Simulation summary

| compound | system | method | remark | ionization energy (IE) from the bulk VBM to the higher of the two faces' vacuum levels [eV] | IP (bulk VBM, lower-vacuum-level side) [eV] |
|---|---|---|---|---|---|
| isolated slab with 2 metal-atom layers built from bulk P42/nmc Hf0.5Zr0.5O2 in the (101) orientation | pristine surface, alternating planes of hafnium and zirconium, indexed using lattice parameters 3.6, 3.6 and 5.2 Å | r²SCAN+rVV10 | the same calculation in HSE06 missed its lab check; the k-mesh can miss a band edge | 7.70 | 7.66 |